First-principles data

With r²SCAN, we obtain for WCo2Rh in Cmcm a mean atoms-in-molecules (AIM) basin volume for W of 13.4 Å^3, a mean atoms-in-molecules (AIM) basin volume for Co of 10.7 Å^3 and a mean atoms-in-molecules (AIM) basin volume for Rh of 15.1 Å^3.